compound  method  remark  standard deviation over samples of the transition level (+1/-1, between each charge's most stable site, counting only the hydride at -1) [eV]  standard deviation over samples of the transition level (+1/-1, between each charge's most stable site) [eV]
hydrogen interstitial (H_i) in a-In-W-Zn-O with In:W:Zn = 3:1:2  r²SCAN  a learned potential made the glass; not checked against measurements; the RPA puts such levels lower in energy; single trapped electrons weren't searched, and may be lower in hybrids  0.15  0.26